DFT results

r²SCAN+rVV10 run on Pca2_1 Hf0.5Zr0.5O2 (101) slab in vacuum (8 cation layers), polar axis c, Hf and Zr in alternate planes, with 2 H2O taken up on each face and 1 × (H⁺ taken off on the positive face and H⁺ added on the negative face) per 37 Å² cell (remark: the same calculation in HSE06 missed its lab check; sensitive to the arrangement of H; the k-mesh can miss a band edge) finished: ionization energy from the bulk VBM at the positive polar surface = 6.78 eV, IP (bulk VBM, P⁻ surface) = 5.52 eV
one-shot HSE06 on r²SCAN+rVV10 orbitals and geometries run on a free-standing (110) film of 16 cation layers cut from polar orthorhombic (Pca21) HfO2, polar axis c, bare (remark: not checked against measurements; the k-mesh can miss a band edge) finished: ionisation potential averaged over the two faces = 6.60 eV, electron affinity E_vac − EC (avg. of both sides) = 1.38 eV, calculated band-gap energy (counting any surface states) = 5.22 eV
one-shot HSE06 on r²SCAN+rVV10 orbitals and geometries run on substrate-free ZrO2 film 6 cation layers thick, cut parallel to the (010) plane of the monoclinic P21/c crystal, at -3% biaxial strain, bare (remark: this method missed its lab check; the k-mesh can miss a band edge) finished: ionisation energy I from bulk Ev (mean of top and bottom faces) = 9.01 eV
one-shot HSE06 on r²SCAN+rVV10 orbitals and geometries run on unsupported 6-cation-layer HfO2 (101) slab cleaved from the tetragonal P42/nmc phase, indexed on a 3.6 × 3.6 × 5.2 Å cell, bare, doped with 1 Ti for Hf per 45 Å² cell, dopants in the second cation layer (remark: not checked against measurements; the doped film is only metastable; the k-mesh can miss a band edge) finished: ionization energy of the surface near the dopants = 7.89 eV, ionisation energy of the far face = 7.88 eV, χ (dopant-side surface) = 2.82 eV, electron affinity χ on the far side of the film = 2.81 eV, calculated band-gap energy (counting any surface states) = 5.07 eV